DFT results

Task: estimate the PET-OMat-S (machine-learned potential) result for Ti₂InC MAX phase (-0.75% [0001] uniaxial strain) (remark: without LO-TO splitting).
Answer: ω_max(Γ) 633 cm^-1

Task: estimate the HSE result for the lanthanum rhodium arsenide LaRhAs (P6₃/mmc, #194).
Answer: formation energy from the elements -1.3 eV per atom

Q: What does PBEsol+DMFT give for SiNbC2 (I41/amd)?
A: The largest screened d-shell local moment in the paramagnetic phase is 0.071 Bohr magnetons, the largest equal-time local magnetic moment of any d shell is 1.650 Bohr magnetons and the quasiparticle mass renormalization is 1.060.

Task: estimate the GGA-PBEsol result for PbB2HfSe6 (R-3) (remark: doubtful).
Answer: average electronic part of the relative permittivity 11.10 and long-wavelength index of refraction (isotropic average) 3.331

Task: estimate the GGA-PBEsol result for CuSn2Sb (R3m).
Answer: bulk resistivity × MFP, c direction 6.092 10⁻¹⁶ Ω m²

Task: estimate the GGA-PBEsol result for Cs₂La₂SSe₃ (P3m1, #156) (under biaxial strain of +1.5% in the (0001) plane, other dimensions fixed).
Answer: theoretical direct band gap 2.469 eV

Q: What does MGGAC give for Ba2STe (R3m)?
A: The theoretical bandgap is 2.3 eV.

Task: estimate the GGA-PBEsol result for Nb2RuNiSn2 (I-42d).
Answer: K0 166 GPa

Q: What does PBEsol+DMFT give for HfVS4 (P2/m)?
A: The largest screened d-shell local moment in the paramagnetic phase is 0.948 Bohr magnetons, the largest equal-time local magnetic moment of any d shell is 1.916 Bohr magnetons and the quasiparticle mass renormalization is 1.814.

Task: estimate the HSE result for ScTaAu₈ intermetallic (P4/m, #83).
Answer: theoretical bandgap 0.0 eV

Task: estimate the r2SCAN+D3(BJ) result for HfSe3 (P21/m) (-0.5% biaxial strain in the (001) plane).
Answer: volume 23 Å³ per atom

Task: estimate the LDA result for the strontium gold zinc silicide Sr₂Au₂ZnSi₅ (Amm2, #38) (-1% [100] uniaxial strain).
Answer: mean density of states in a window of roughly ±0.2 eV centred on EF 0.357 states/eV per atom, E_strain 0.444 meV per atom and σ (uniaxial, tension positive) -0.736 GPa

Q: What does r²SCAN give for CoPS (Pmn2₁, #31) (+2% [100] uniaxial strain)?
A: The E_strain is 4.140 meV per atom and the σ (uniaxial, tension positive) is 4.922 GPa.

Q: What does HSE give for Y₂RhPd intermetallic (Fm3̄m, #225) (remark: doubtful: it includes the strain energy of another functional's geometry)?
A: The formation energy from the elements is -1.0 eV per atom.

Q: What does PET-MAD-S 1.6 (machine-learned potential) give for Al₂SiS (I4̄2d, #122)?
A: The Hill-averaged shear modulus GH is 34.15 GPa, the modulus of elasticity (Hill average) is 88.35 GPa, the C11 is 97.68 GPa, the C12 is 60.65 GPa, the C13 is 53.80 GPa and the C33 is 110.5 GPa.

Task: estimate the r²SCAN result for the platinum iridium silicide Pt₃IrSi₂ (P4̄m2, #115).
Answer: formation energy from the elements -0.8 eV per atom